Calculated properties

r²SCAN on HSE06 geometries gives S on O's site next to Ti on Hf's site in monoclinic HfO2 (P21/c) (charge -1, spin 1/2, on the O site with 3 Hf at a mean 2.08 Å, about C1 symmetry, nucleus: O with 1 Ti at 2.02 Å and 3 Hf at 2.10 to 2.20 Å, 2.02 Å from the atom with the most spin) a net spin on the atom (in its Voronoi cell) of 0.024 electrons.
DD-PBE0 on HSE06 geometries predicts that an Al–Al defect pair (Al_Si–Al_Si) in 4H-carborundum (P6_3mc) (4H polytype, charge 0, spin 1, on the quasi-cubic site of Si and the quasi-cubic site of Si, about Cs symmetry, nucleus: Si with 4 C at 1.83 to 1.90 Å, 1.83 Å from the atom with the most spin) (remark: the ground state is unsure; probably depends on the cell's size) has a net spin on the atom (in its Voronoi cell) of 0.002 electrons.
r²SCAN on HSE06 geometries gives a Zn–Cr defect pair (Zn_Si–Cr_i) in elemental silicon (charge +1, spin 3/2, about C3v symmetry, nucleus: Si with 4 Si at 2.35 to 2.37 Å, 6.03 Å from the atom with the most spin, mean of 6 alike) (remark: may be spin-contaminated) a net spin on the atom (in its Voronoi cell) of -0.016 electrons.
r²SCAN on HSE06 geometries gives a N–Nb defect pair (N_O–Nb_Zr) in monoclinic zirconium(IV) oxide (P2_1/c) (charge +1, spin 1/2, on the O site with 3 Zr at a mean 2.09 Å, about C1 symmetry, nucleus: Zr with 6 O at 2.03 to 2.27 Å and 1 N at 2.25 Å, 2.25 Å from the atom with the most spin) (remark: this charge is never the stable one) a net spin on the atom (in its Voronoi cell) of -0.009 electrons.
PBEsol on HSE06 geometries predicts that La-site Y (Y_La) in hexagonal lanthanum sesquioxide (charge +1, spin 1/2, about C1 symmetry, nucleus: La with 7 O at 2.30 to 2.85 Å, 2.85 Å from the atom with the most spin) has a net spin on the atom (in its Voronoi cell) of 0.001 electrons.
PBEsol on HSE06 geometries predicts that a La–N defect pair (La_Zr–N_O) in zircon (ZrSiO4) (charge +1, spin 1/2, about C1 symmetry, nucleus: La with 7 O at 2.29 to 2.47 Å and 1 N at 2.64 Å, part of the defect, 2.64 Å from the atom with the most spin) (remark: a lower, rearranged state exists) has a net spin on the atom (in its Voronoi cell) of 0.019 electrons.
DD-PBE0 on HSE06 geometries gives W on Hf's site next to a vacancy of Hf in HfZrO4 (Pc) (polar orthorhombic phase, Hf and Zr in alternate (001) planes, charge -1, spin 1/2, about C1 symmetry, nucleus: Hf with 7 O at 2.02 to 2.29 Å, 3.26 Å from the atom with the most spin) (remark: this charge is never the stable one) a net spin on the atom (in its Voronoi cell) of -0.002 electrons.